Simulation summary

Within DFT-PBEsol, ordered Sn₀.₅Si₀.₅O₂ [Cmmm, orthorhombic] is found to have an atomic volume of 9.9 Å^3/atom.

intermetallic MgPd₅Sn [P4/mmm, tetragonal] was studied in DFT (r2SCAN), where its atomic volume equals 16.9 Å^3/atom.

Within DFT-PBEsol, GaSb [I-4m2] is found to have an atomic volume of 22.8 Å^3/atom.

Nb11Ru [Immm] was studied in DFT-PBEsol, where its atomic volume equals 17.0 Å^3/atom.

intermetallic CdAg₃ [Pm3̄m, cubic] was studied in DFT (r2SCAN), where its atomic volume equals 18.0 Å^3/atom.

Within r2SCAN+rVV10, intermetallic CoAl₇ [Fm3̄m, cubic] is found to have an atomic volume of 14.6 Å^3/atom.

Mg₇S₅Se₂ [R3̄m, rhombohedral] (-1.6% (0001) biaxial strain) was studied in hybrid DFT (HSE06), where its atomic volume equals 17.8 Å^3/atom.

IrPO₂F₆ [Cmmm, orthorhombic] was studied in r2SCAN+D3(BJ), where its atomic volume equals 12.7 Å^3/atom.